DFT results

Within r²SCAN+rVV10, a surface Ge atom (bonded to 3 Ge, and to N of the adsorbate; 1.8 Å below the adsorbate-free surface's top heavy atom) beside reacted Hf(NMe2)4 (turned into C8H24ClHfN4 (with Cl from the slab, on Ge)) on Ge(100)-(2×1) with the dangling bond of every dimer atom saturated by one Cl (at a coverage of 0.78/nm²) (remark: other products may be lower) is found to have a shortest Ge–Ge bond length of 2.47 Å, a d_max(Ge–Ge) of 2.55 Å and a r(Ge_surf–N_ads) of 1.96 Å.